Calculated properties

Si₁₂Sb₁₁Se₇₇ glass by r2SCAN+D3 (remark: a learned potential made the glass) -> formation energy -0.158 eV/atom
amorphous La52Hf26Ta22 oxide by r2SCAN+rVV10 (remark: a learned potential made the glass) -> density 7.335 g/cm³, Young's modulus 94.9 GPa, mean coordination of the cations 6.48, mean bond length 2.297 Å, formation energy -3.62 eV/atom
amorphous Si94Zr6 oxynitride with 28% N by r2SCAN with HSE06's shift (remark: a learned potential made the glass) -> calculated Tauc gap 4.82 eV, refractive index at 633 nm 1.669
amorphous Zr81Al13Sc6 oxide by r2SCAN with HSE06's shift (remark: a learned potential made the glass) -> calculated Tauc gap 5.22 eV, refractive index at 633 nm 2.121
Hf₀.₇₅Zr₀.₁₉Si₀.₀₆O₀.₈₇₈N₀.₇₄₈ glass by r2SCAN with HSE06's shift (remark: a learned potential made the glass) -> calculated Tauc gap 3.31 eV, refractive index at 633 nm 2.441
Ga₁₈As₆Te₇₆ glass by r2SCAN+rVV10 (remark: a learned potential made the glass) -> density 5.493 g/cm³, Young's modulus 21.3 GPa, mean coordination 2.70, mean bond length 2.715 Å, formation energy -0.0717 eV/atom
amorphous Si73Li22Zn5 oxide by r2SCAN with HSE06's shift (remark: a learned potential made the glass) -> calculated Tauc gap 5.96 eV, refractive index at 633 nm 1.502
Si₀.₇₈Al₀.₂₂O₁.₅₆₉N₀.₂₁₄ glass by r²SCAN (remark: a learned potential made the glass) -> static dielectric constant 5.02
Si₆₃C₇N₂₂H₈ glass (at.%, 2.537 g/cm3) by r2SCAN with HSE06's shift (remark: a learned potential made the glass; this method failed a lab check: refractive index) -> refractive index at 633 nm 3.270
amorphous Nb50La32Zr18 oxide by r²SCAN (remark: a learned potential made the glass) -> static dielectric constant 21.4
As₃₁Te₁₇Se₅₂ glass by r2SCAN with HSE06's shift (remark: a learned potential made the glass) -> refractive index at 1550 nm 3.232
amorphous As24Sb23Si11.5Te41.5 by r2SCAN+D3 (remark: a learned potential made the glass) -> formation energy 0.0436 eV/atom